Compound & Case & Theory & Remark & E$_{removal}$ (easiest site found, any ligands from the surface) [eV] \\
\hline
bare W(110) & removal of one surface atom as W(g), 0.85 nm² cell & rev-vdW-DF2//r2SCAN+rVV10 & not checked against measurements; an upper bound & 10.59 \\
AlN(0001) with 75% of the surface Al atoms terminated by NH$_2$ and 25% by NH$_3$, after replacement of 3.0 NH$_2$/nm² with Br & removal of one surface atom as AlBr3(g), 1.00 nm² supercell & rev-vdW-DF2//r2SCAN+rVV10 & not checked against measurements; a rebuilt layer, which a real surface needn't reach; an upper bound; the polar slab has an unscreened field & 5.41 \\
amorphous HfO$_2$ with 5.0 Br per nm² put in place of OH, relative to a starting surface with 6.7 OH per nm² & removal of one surface atom as HfBr4(g), 1.20 nm² supercell & HSE06//r2SCAN+rVV10 & not checked against measurements; a rebuilt layer, which a real surface needn't reach; an upper bound; one patch of a glass that a learned potential made & 5.63 \\
Al(110) slab, initially bare, with O surface coverage of 13.3 atoms per square nanometre & removal of one surface atom as AlO(g), 0.90 nm² supercell & rev-vdW-DF2//r2SCAN+rVV10 & not checked against measurements; a rebuilt layer, which a real surface needn't reach; an upper bound & 6.53 \\
F/Si(100), coverage 10.2 F nm⁻², adsorbed on the clean p(2×2) buckled-dimer reconstruction & removal of one surface atom as SiF2(g), 1.18 nm² supercell & rev-vdW-DF2//r2SCAN+rVV10 & not checked against measurements; a rebuilt layer, which a real surface needn't reach; an upper bound & 2.52 \\
monolayer MoS2, after adsorbing 1.4 H per nm² & removal of one surface atom as SH(g), 1.40 nm² cell & RPBE//r2SCAN+rVV10 & not checked against measurements; an upper bound & 1.97 \\
initially bare GaN(10$\bar{1}$0) surface at HF coverage of 9.1 nm⁻² & removal of one surface atom as NH3(g), 0.99 nm² supercell & r2SCAN+rVV10 & not checked against measurements; a rebuilt layer, which a real surface needn't reach; an upper bound & 1.97 \\
initially bare amorphous InGaZnO4, after adsorbing 12.0 HBr per nm² & removal of one surface atom as GaBr3(g), 1.16 nm² cell & RPBE//r2SCAN+rVV10 & not checked against measurements; a rebuilt layer, which a real surface needn't reach; an upper bound; one patch of a glass that a learned potential made & 0.12 \\
Si0.5Ge0.5(100)-(2×1), with one H on each dimer atom & removal of one surface atom as SiH(g), 1.23 nm² cell & rev-vdW-DF2//r2SCAN+rVV10 & not checked against measurements; an upper bound; one random arrangement of the alloy & 5.72 \\
initially bare TiN(100) after substitution of 11.2 N/nm² by O & removal of one surface atom as Ti(g), 0.71 nm² supercell & RPBE//r2SCAN+rVV10 & not checked against measurements; an upper bound; r2SCAN+rVV10's magnetism here may be an artefact; the slab may be too thin & 4.48 \\
HF-dosed fluorinated α-Al$_2$O$_3$(0001), 15.3 bridging F/nm² before dosing and 2.9 HF/nm² adsorbed & removal of one surface atom as AlF3(g), 1.37 nm² supercell & rev-vdW-DF2//r2SCAN+rVV10 & not checked against measurements; a rebuilt layer, which a real surface needn't reach; an upper bound & 3.02 \\
Cl-substituted β-Si$_3$N$_4$(0001) (rearranged, initially clean, 2.0 N replaced per nm², 3 Cl per replaced N) & removal of one surface atom as SiCl4(g), 1.50 nm² supercell & r2SCAN+rVV10 & not checked against measurements; a rebuilt layer, which a real surface needn't reach; an upper bound & 9.54 \\